Calculated properties

the gas-phase dissociative ionization e⁻ + Si(SiMe3)F2 → Si(SiMe3)F⁺ + F + 2 e⁻ was studied in PBE0-D3(BJ)//ωB97X-D3(BJ) (remark: not checked against measurements), where its 0 K thermochemical threshold energy equals 12.77 eV.
Within r2SCAN, an added carbon atom in amorphous Ti$_{42}$Si$_{8}$N$_{50}$ (in one cell, at the most stable site, with nearby atoms Si 1.89, Si 1.91, Si 1.93, Si 1.94 Å away) (remark: a learned potential made the glass) is found to have a lowest of the three C vibrational frequencies with host atoms fixed of 523 cm^-1, a C local vibrational mode (LVM) frequency (middle of three, fixed host) of 631 cm^-1 and a C vibrational frequency (frozen host, highest of three modes) of 704 cm^-1.
Within LDA, tetragonal (P42/nmc) HfO2 with La on 3.12% of the cation sites, Sc on 3.12% of the cation sites and compensating vacancies on 1.56% of the O sites (stress-free, one quasi-random Hf30LaScO63 cell) (remark: not checked against measurements; the tetragonal cell is distorted, and is tetragonal only on average) is found to have a shortest axis of the pseudocubic unit cell of 5.037 angstrom, a b$_{pc}$ (a$_{pc}$ ≤ b$_{pc}$ ≤ c$_{pc}$) of 5.039 angstrom and a longest pseudocubic lattice constant of 5.097 angstrom.
Within HSE06 on r²SCAN geometries, an O atom (bonded to 2 In, 1 Ga and 1 Zn; 2.61 Å from the defect) at an O vacancy holding two H (charge 0; as two H on metals; the missing O was bonded to 2 In, 1 Ga and 1 Zn; nearest metals Ga at 2.0 Å, In at 2.4 Å, Zn at 2.4 Å, In at 2.5 Å and In at 3.2 Å) in In-Ga-Zn oxide (amorphous, 4:1:1 metal atomic ratio) (remark: such values missed their lab check; a learned potential made the glass; the sign means little, as η is near 1) is found to have an electric quadrupole coupling constant C_Q of the O-17 nucleus of -2.99 MHz.
the gas-phase reaction La(NEt2)3 → LaH(NEt2)2 + EtN=CHMe was studied in r²SCAN-D4//PBE0-D3(BJ) (remark: not checked against measurements), where its reaction enthalpy at 298 K equals 176.8 kJ mol⁻¹.
gaseous RuMe(CO)2 (name: dicarbonyl(methyl)ruthenium) was studied in ωB97M-V//ωB97X-D3(BJ), where its energy of the relaxed cation relative to the cation at the neutral geometry equals -1.59 eV and its energy of the optimised anion relative to the vertically formed anion equals -0.19 eV.
Within transition-state theory on r²SCAN+rVV10, the reaction N-H* + MoO2(acac)2 → N-MoO(OH)(acac)2* (MoO2(acac)2 = bis(acetylacetonato)dioxomolybdenum) on (3 NH$_{2}$ + 1 NH$_{3}$) per 4 top Al atoms on AlN(0001) (1.00 nm² cell, gas at 10 Pa) (remark: this method missed its lab check on sticking probabilities; a higher saddle may lie on the way; crowded by its periodic images; other bonds change too; the polar slab has an unscreened field; the product can fall back, so it assumes a further step that takes 1 s; with estimated vibrations) is found to have a log10 of the site-normalized net reaction rate in s⁻¹ at 150 °C, with competing channels neglected of -10.1, a log10 of the site-normalized net reaction rate in s⁻¹ at 250 °C, with competing channels neglected of -11.5, a log10 of the site-normalized net reaction rate in s⁻¹ at 350 °C, with competing channels neglected of -12.4 and a log10 of the site-normalized net reaction rate in s⁻¹ at 450 °C, with competing channels neglected of -13.0.
Within r2SCAN, an O atom (bonded to 1 In and 4 Zn at 1.98 to 2.29 Å) in amorphous In-Zn oxide (In:Zn = 1:3) (defect-free, quenched sample 2) (remark: such values missed their lab check; a learned potential made the glass) is found to have an electric quadrupole coupling constant C_Q of the O-17 nucleus of -1.64 MHz and an EFG tensor asymmetry of 0.71.
Within transition-state theory on r²SCAN+rVV10, the reaction [C2H3O2]* + Ru(cymene)(chd) → [C2H3O2]Ru(cymene)* + chd (Ru(cymene)(chd) = (1,3-cyclohexadiene)(p-cymene)ruthenium) at a full inhibitor layer of acetic acid (bound by AcOH + NH2* → C2H3O2* + NH3; 4.3 per nm²) on amorphous Si3N4 with 4.3 NH2 and 4.3 NH per nm² (1.16 nm² cell, gas at 10 Pa) (remark: not checked against measurements; from a constrained structure, not a true saddle; its edge-sharing tetrahedra may be unusually reactive; one patch of a glass that a learned potential made; the slab has a lower form; the true top may be higher; with estimated vibrations) is found to have a log10 of the site-normalized net reaction rate in s⁻¹ at 150 °C, with competing channels neglected of -32.1, a log10 of the site-normalized net reaction rate in s⁻¹ at 250 °C, with competing channels neglected of -26.1 and a log10 of the site-normalized net reaction rate in s⁻¹ at 350 °C, with competing channels neglected of -22.1.
c-[C(CH(CH$_{3}$)$_{2}$)CHCC(CH$_{3}$)(O)CHCH]* → c-[C(CH(CH$_{2}$)(CH$_{3}$))CHCC(CH$_{3}$)(O)CHCH]* + H* on Ru(10$\bar{1}$5) was studied in optB88-vdW//rev-vdW-DF2 (remark: the same calculation in rev-vdW-DF2 missed its lab check), where its transition-state energy relative to the adsorbed reactant equals 0.42 eV.
the gas-phase ligand exchange WH2Cp2 + AlH3 → WH3Cp + AlH2Cp was studied in r²SCAN-D4//ωB97X-D3(BJ) (remark: not checked against measurements; a ground state's spin is unsure; strong spin-orbit coupling is left out), where its enthalpy of reaction at 298 K equals 227.8 kJ mol⁻¹.
Within r²SCAN on r²SCAN+rVV10 geometries, one Ar atom in Si$_{44}$N$_{62}$H$_{26}$ supercell representing amorphous SiN:H with 20 at% H (at one cell's lowest site, centred 2.19 Å from the nearest atom of the undisturbed glass, closest contact Ar to H 2.46 Å) (remark: not checked against measurements; the glass is a bond-switching model) is found to have an incorporation energy relative to the isolated gas species (negative if bound) of 0.48 eV.